First-principles data

| Formula | Space group | Theory | ΔHf [eV/atom] |
|---|---|---|---|
| NiHfW3O12 | Pna21 | HSE06 | -2.33 |
| Ra₂TeO₅ | No. 62 | PBEsol | -2.09 |
| ZnIn3As3Se | R3m | r2SCAN+rVV10 | -0.44 |
| La₂Ni₃ | No. 63 | r2SCAN | -0.26 |